DFT results

| compound | symmetry | theory | remark | result |
|---|---|---|---|---|
| K₂SrUTe₄ | No. 10 | r2SCAN+rVV10 | - | net magnetization 0.25 μB/atom |
| BaAg₃Si | No. 129 | r2SCAN meta-GGA | metallic, and in good metals electrons carry most of the heat | B/G 2.77; longitudinal acoustic velocity 3.61 km/s; vt 1.78 km/s; average speed of sound 2.00 km/s; characteristic Debye temperature Θ 209 K; minimum lattice thermal conductivity κ_min 0.49 W/(m K) |
| BaCaSn | P4/nmm | r2SCAN meta-GGA | - | rate of change of the band gap with pressure -68.9 meV/GPa; theoretical band gap volume deformation potential 1.97 eV; theoretical volume deformation potential of the minimum direct band gap 1.97 eV; bulk modulus under hydrostatic loading 28.5 GPa |
| La₈AsP₃Te₄ | No. 166 | r2SCAN+rVV10 | - | formation energy from the elements -1.91 eV/atom |
| La₄TeS₃ | No. 194 | r2SCAN+rVV10 | - | DOS at EF 0.35 per eV per atom |
| Ag₃In₂Ga₂ | No. 12 | r2SCAN meta-GGA | - | absolute value of eQV_zz/h at the gallium nucleus 23.9 MHz; highest NQR transition frequency for Ga 12.2 MHz |
| C₁₉H₁₄NOPS | No. 2 | r2SCAN+rVV10 | - | energy separation between the two highest valence bands 0.00 eV |
| Pd₂CuAg | No. 166 | r2SCAN meta-GGA | - | mean atoms-in-molecules (AIM) basin volume for Pd 15.8 Å^3; mean atoms-in-molecules (AIM) basin volume for Cu 11.7 Å^3; mean atoms-in-molecules (AIM) basin volume for Ag 15.3 Å^3 |